According to PBE+D3(BJ), HfSnSe4 [P-3m1] (-1.6% (0001) biaxial strain) has a volume per atom of 24.4 Å3/atom.
According to PET-MAD-S 1.6 (machine-learned potential), MgAg2 [Immm] (uniaxial strain ε = -0.75% along [001]) has a volume per atom of 17.8 Å3/atom.